DFT results

[r2SCAN+rVV10] Mg₂Sc₂Cu (No. 139), uniaxial strain ∥ [100]: -1.5%: mean density of states in a window of roughly ±0.2 eV centred on EF = 0.665 states/eV per atom
[r2SCAN] CaSn2Sb (P4/mmm), -4.5% biaxial strain in the (001) plane, other dimensions held: lowest Γ-point phonon frequency excluding acoustic modes (imaginary reported as negative) = 66.81 cm-1
[r2SCAN] Ge8SiC (Imm2), -3.6% biaxial strain in the (001) plane, other dimensions held: mean distance to the closest neighbouring atom = 2.275 angstrom, shortest C–X distance (X in the first shell) = 2.122 angstrom, distance from C to its farthest first-shell neighbor = 2.122 angstrom
[r2SCAN] CaSnSi₂O₇ (No. 5) (remark: without LO-TO splitting): top zone-centre optical mode = 1025 cm-1
[PBEsol] Ni₃S (No. 63), (001) plane strained biaxially by +4.5%: lowest Γ-point phonon frequency excluding acoustic modes (imaginary reported as negative) = -61.45 cm-1
[LDA] PtNi2Al (I-4m2): volume = 12.0 Å3/atom
[RPA@r2SCAN] In₂CCl₂ (No. 164): E_f = -0.27 eV atom⁻¹
[SevenNet-0 (machine-learned potential)] YPt₆B₂ (No. 191): bulk modulus B = 179 GPa
[LDA] ordered In₀.₅Ga₀.₅S (No. 140): mean density of states in a window of roughly ±0.4 eV centred on EF = 0.127 states/eV per atom
[r2SCAN] La₂Sr₂S₃OCl₂ (No. 6): volume = 36.9 Å3/atom
[MS2] Ir₂InGe (No. 123) (remark: doubtful: it includes the strain energy of another functional's geometry): E_f = -0.15 eV atom⁻¹
[TPSSh] ilmenite LiNbO₃: theoretical band-gap energy = 5.08 eV [expt.: LiNbO3 (trigonal, R3c): band gap = 4.0 eV]
[r2SCAN] Y₂RuPdZn (No. 44): E_f = -0.62 eV atom⁻¹
[LDA] CoNiCuSn2 (P3m1): mean density of states in a window of roughly ±0.2 eV centred on EF = 0.566 states/eV per atom
[PBE0-1/3+SOC] CsIO3 (Pmn21): lowest Γ-point phonon frequency excluding acoustic modes (imaginary reported as negative) = 39.53 cm-1
[PET-MAD-S 1.6 (machine-learned potential)] Rb₃In₂I₅ (No. 12): lowest Γ-point phonon frequency excluding acoustic modes (imaginary reported as negative) = 22.30 cm-1
[r2SCAN] Cd₄BeTe₅ (No. 160), uniaxial ε_[0001] = +2%, ε⊥ = 0: lowest Γ-point phonon frequency excluding acoustic modes (imaginary reported as negative) = 22.79 cm-1
[PBEsol] Ta2CuRuNi2Ga2 (C222), on the lattice of V2CuRuNi2Ga2 (remark: without LO-TO splitting): top zone-centre optical mode = 307 cm-1
[optB88-vdW] Ca₆S₅ (No. 12) (remark: doubtful: it includes the strain energy of another functional's geometry): E_f = -2.20 eV atom⁻¹
[PBEsol] CaV₂O₆ (No. 12), uniaxial strain ∥ [001]: +0.5%: lowest Γ-point phonon frequency excluding acoustic modes (imaginary reported as negative) = 80.80 cm-1, ε∞ (isotropic average) = 3.823, isotropically averaged refractive index n(λ → ∞) = 1.955
[r2SCAN] Tl₂Ga₂AlSb₅ (No. 160): a-axis length = 4.496 angstrom, c-axis length = 55.26 angstrom, calculated density = 6.098 g/cm^3, mean distance to the closest neighbouring atom = 2.706 angstrom
[PBEsol] Cd3SSeTe (P3m1): ΘD (elastic) = 234.0 K
[MS2] Rb₂PtH₄ (No. 139): E_f = -0.39 eV atom⁻¹
[LDA] LaTi₂Zn (No. 123), in the unit cell of LaSc₂Zn (remark: doubtful): mean density of states in a window of roughly ±0.2 eV centred on EF = 1.774 states/eV per atom